First-principles data

Formula; Symmetry; Case; Theory; Lattice thermal conductivity within one 100 nm grain (a) [W/(m K)]; Lattice thermal conductivity within one 100 nm grain (b) [W/(m K)]; Lattice thermal conductivity within one 100 nm grain (c) [W/(m K)]
Be2Si2As3P; C2; at a temperature of 600 K; DFT (r2SCAN); 14; 13; 13
MgBeSn2As4; I-4; at 300 K; r2SCAN+rVV10; 6.3; 6.3; 5.3